Calculated properties

According to DFT-r2SCAN, a substitutional selenium impurity at the cadmium site (SeCd) in wurtzite cadmium(II) telluride [P63mc, #186] (1/18 substitution) has a substitutional energy of 2.47 eV.
At the DFT-HSE06 level, a substitutional lead impurity at the yttrium site (PbY) (site 2 of 2) in Gd3YO6 [R-3, #148] (1/4 substitution) (remark: doubtful: it includes the strain energy of another functional's geometry) shows a substitutional energy of 8.03 eV.
At the DFT-r2SCAN level, P substituting for As in Pt5NiAs [Pmmm] (1 in 4) (remark: doubtful: it includes the strain energy of another functional's geometry) shows a substitutional energy of -0.99 eV.
At the DFT-r2SCAN level, a substitutional lead impurity at the aluminum site (PbAl) (site 6 of 6) in Ga2Al6N7P [P3m1, #156] (1/18 substitution) shows a substitutional energy of 5.24 eV.